DFT results

formula & space group & functional & result \\
\hline
CrTlBr3 & Pm-3m & r2SCAN+U+rVV10 & permittivity at 633 nm (ε1) 2.5; permittivity at 633 nm (ε2) 0.22 \\
Bi2CdCaCs2 & P-4m2 & r2SCAN + SOC & valence spin splitting 0.00 meV; conduction spin splitting 6 meV; conduction spin splitting coefficient α 0.62 eV Å \\